{"compound": "wurtzite GaN", "space_group": "P63mc", "system": "Ca on Ga's site, charge +1, spin 1, about Cs symmetry, nucleus: Ga with 4 N at 1.91 to 1.98 Å, 1.98 Å from the atom with the most spin, mean of 2 alike", "method": "r2SCAN on HSE06 geometries", "remark": "the isotropic part lacks core polarization; in a test radical the isotropic part was over 25% off the all-electron value", "isotropic ⁶⁹Ga hyperfine coupling a [MHz]": -43.3, "axial ⁶⁹Ga hyperfine coupling b (A∥ = a + 2b) [MHz]": 0.73}